## gallium(III) nitride (GaN), Mn_Ga–H_i complex, charge 0, C3v symmetry, local vibrational mode: the highest of 3, mainly a stretch of N-H
DFT (r2SCAN) results
change in harmonic wavenumber upon deuteration at the defect's H site: -925.7 cm-1
H/D wavenumber ratio in the harmonic approximation on deuteration of the defect: 1.374
harmonic wavenumber shift Δν for ¹⁵N-for-¹⁴N substitution at one nitrogen atom 1.02 Å from the defect's hydrogen: -6.4 cm-1

## homogeneous gas-phase silylation step Si(OCH3)4 + SiH4 → CH3OSi(OCH3)(SiH3)OCH3 + CH3OH
ωB97X-D3(BJ) results
ΔS‡ (298 K, 1 bar, singlet path, vs. separated reactants): -149.9 J/(mol K)
zero-point energy correction to the activation enthalpy from separated reactants (singlet pathway): 3.5 kJ mol⁻¹